DFT results

With HSE06, we obtain for ordered Sn₀.₂₅Ge₀.₇₅Te (No. 156) (remark: doubtful) a theoretical band gap of 0.24 eV.
With r2SCAN+D3(BJ), we obtain for Tl₃Ga₃S₃Te₂Se (No. 157) a lowest optical phonon at the zone centre (negative if imaginary) of 40.16 cm⁻¹.